Simulation summary

Task: estimate the r2SCAN ΔSCF on HSE06 geometries result for a Hf atom (bonded to 6 O at 1.98 to 2.17 Å; 4.1 Å from the defect's centre; 3.3 Å into the amorphous Hf0.5Zr0.5O2 from the interface) at interstitial H (charge +2; spin moment 1 μB; 5.0 Å into the amorphous Hf0.5Zr0.5O2 from the interface) in a stack of a-Hf0.5Zr0.5O2 on a-SiO2 (remark: atoms' shifts narrowly missed their lab check; one small model of the interface; the mean of any spin-split line; the frozen core made Hf's shifts 21% too large in test molecules).
Answer: ΔEB(Hf 4f) relative to the same atom in the defect-free system 0.23 eV